First-principles data

At the PBEsol+SOC level, MnNi4PtRu2 (P4/mmm) (lattice fixed to that of MnCo2PtNi4) shows a net magnetic moment of 0.2 μB per atom.
At the HSE12s level, WCu7 (Fm-3m) (on the lattice of WCo7) shows a net magnetic moment of 0.5 μB per atom.
At the HSE03 level, Al4Co2NiRu (P4/mmm) (+2.4% (100) biaxial strain, out-of-plane dimension fixed) shows a net magnetic moment of 0.2 μB per atom.
At the vdW-DF2 level, Fe5Ni6Pd (Cmmm) ([100] axis strained uniaxially by -4.5%) shows a net magnetic moment of 1.4 μB per atom.
At the DFT-LDA level, NbNi4 (R-3m) shows a net magnetic moment of 0.3 μB per atom.
According to r2SCAN meta-GGA, FeGeRe (P6_3/mmc) has a net magnetic moment of 1.0 μB per atom.
According to TM, Ni3Pt4 (R3) (FM ordering) has a net magnetic moment of 0.5 μB per atom.
At the DFT-LDA level, H6KMnNa (P4/nmm) shows a net magnetic moment of 0.3 μB per atom.